Simulation summary

perovskite SrTiO3 with 4 La for Sr and 4 Ga for Ti in 8 formula units, one quasi-random cell, stress-free, space group P1, pseudocubic axes a ≤ b ≤ c | PBEsol on r²SCAN+rVV10 geometries (remark: not checked against measurements) | ⟨Z*_aa⟩ of Ti: 6.20 e | average Born effective charge of Ti along the b axis: 6.09 e | average c-axis Born charge of titanium: 6.18 e | ⟨Z*_aa⟩ of Ga: 3.70 e | average Born effective charge of Ga along the b axis: 3.70 e | average c-axis Born charge of gallium: 3.72 e
substitutional Mg on the W site in freestanding 2H-WS2 monolayer | r²SCAN+rVV10 (remark: such values missed their lab check) | transition level ε(0/1+) measured from the VBM: 0.02 eV | donor ionization energy (0/1+): 1.96 eV | absolute (+1/0) transition level (vacuum level = 0): -5.94 eV | acceptor ionization energy (1-/0): 1.02 eV | transition level ε(1-/0) measured down from the CBM: 0.95 eV | absolute (0/-1) transition level (vacuum level = 0): -4.93 eV
amorphous Si2N2O with NH2, OH and NH surface densities of 1.7, 3.4 and 3.4 nm⁻², respectively, etch step (*NH)2(*O)Si(OH) + HF(g) → (*NH)(*O)SiF(OH) + *NH2 (HF breaking the Si-N back bond, with a neighbouring group of the surface as the proton's relay), at the Si that starts bonded to O at 1.62, O at 1.66, N at 1.70 and N at 1.73 Å, whose 1.70 Å bond breaks, 1.18 nm² cell | rev-vdW-DF2//r²SCAN+rVV10 (remark: not checked against measurements; its edge-sharing tetrahedra may be unusually reactive; one patch of a glass that a learned potential made; one site of one small amorphous model; the surface is metastable, as it has a lower form) | product energy minus the sum of the isolated reactant energies: 0.51 eV
Ga_Ge in a puckered GeS single layer without substrate | dielectric-dependent range-separated hybrid r²SCAN (remark: such values missed their lab check) | transition level ε(0/1+) measured from the VBM: 1.17 eV | donor ionization energy (0/1+): 2.29 eV | absolute (+1/0) transition level (vacuum level = 0): -4.98 eV | acceptor ionization energy (1-/0): 1.98 eV | transition level ε(1-/0) measured down from the CBM: 1.48 eV | absolute (0/-1) transition level (vacuum level = 0): -4.16 eV
uncovered (110) face of molybdenum, Si atom (in C3H7Si; bonded to C, and to 4 Mo of the surface) of reacted Si(nPr)Cl3 (split into C3H7Si (on Mo) and 3 × Cl (on Mo)), coverage 0.89 per nm² | r²SCAN+rVV10 (remark: other products may be lower) | d(Si–C): 1.88 Å | shortest Si(adsorbate)–Mo(surface) bond length: 2.46 Å | max. Si-Mo bond length (adsorbate-substrate): 2.75 Å | vertical position with respect to the top non-H surface atom prior to adsorption: 1.8 Å
the gas-phase dissociative electron attachment e⁻ + SnF(NH2)2 → SnF(NH2)⁻ + NH2 | ωB97M-V//ωB97X-D3(BJ) (remark: not checked against measurements) | thermochemical reaction threshold ΔE(0 K): 0.57 eV
wurtzite GaN with Sr on 4.17% of the cation sites and Sn on 4.17% of the cation sites, stress-free, one quasi-random Ga44Sr2Sn2N48 cell | LDA (remark: not checked against measurements) | open-circuit longitudinal sound velocity along the c axis: 7.65 km/s
Si4O5N2 on Si(001), Si dangling bond (backed by three Si, a centre of the Pb family) near the interface, 0.9 Å into the Si from interface 1 | TASK (remark: one site in one model; the same calculation in HSE06 failed its lab check) | effective Hubbard correlation energy U of the defect at charge 0: 1.29 eV
surface reaction between IrF6* and BH2* giving IrF5* and BH2F* on iridium (211) | harmonic transition-state theory on r²SCAN+rVV10//rev-vdW-DF2 (remark: the same calculation in rev-vdW-DF2 missed its lab check on barriers; DFT didn't follow the whole path; further bonds break past the saddle) | log10 of the forward rate constant in s⁻¹ at 200 °C, per site at unit coverages: 7.7 | log10 of the forward rate constant in s⁻¹ at 300 °C, per site at unit coverages: 8.6 | log10 of the forward rate constant in s⁻¹ at 400 °C, per site at unit coverages: 9.3
In-Ga-Zn oxide (amorphous, 1:2:1 metal atomic ratio), Ga atom (bonded to 4 O at 1.81 to 1.89 Å) (the highest in coupling of 3 such), defect-free, quenched sample 4 | r²SCAN with semicore states (remark: such values missed their lab check; a learned potential made the glass) | ⁷¹Ga quadrupole coupling C_Q (eQV_zz/h): 20.7 MHz
hydroxylated monoclinic ZrO2(-111) surface (4.5 bridging OH/nm²), N atom (in C4H12NSi; bonded to 2 C and Si, and to Zr of the surface) of the adsorbed product of the step O-H* + SiH2(NEt2)2 → O-SiH2(NEt2)* + HNEt2, coverage 0.75 per nm² | HSE06 ΔSCF on r²SCAN+rVV10 geometries (remark: its lab check passed, but had no case like this; the product may have lower forms) | N 1s core ionization energy (relative to the vacuum level of the surface with no adsorbate, calibrated using one experimental peak): 403.61 eV
thermal ALD, film: TaSi2, starting surface: TaSi2(10-12), Si-terminated, pulse sequence: TaI5, SiH4, doses: 10 Pa for 2 s then 100 Pa for 10 s, with 5 s purges | a mean-field microkinetic model on RPBE//rev-vdW-DF2 (worse than guessing on published processes) (remark: this model missed its lab check; growth from the precursor alone may be false; saturation is unsure, as dense layers rebuild the surface; no growth of TaSi2; that may be false, as this functional puts deposition too far uphill) | net Si atom uptake per ALD cycle at 100 °C: 0.00 atoms/nm² | net Ta atom uptake per ALD cycle at 100 °C: 0.00 atoms/nm² | net Si atom uptake per ALD cycle at 200 °C: 0.00 atoms/nm² | net Ta atom uptake per ALD cycle at 200 °C: 0.00 atoms/nm² | net Si atom uptake per ALD cycle at 300 °C: 0.036 atoms/nm² | net Ta atom uptake per ALD cycle at 300 °C: 0.018 atoms/nm²